Computed values

formula	symmetry	theory	bulk modulus [GPa]
TiNbWBi	P4/nmm	DFT (r2SCAN)	71
hexagonal Ni<sub>8</sub>In<sub>3</sub>GaTaTe<sub>8</sub>	P6<sub>3</sub>/mmc, hexagonal	r2SCAN+rVV10	81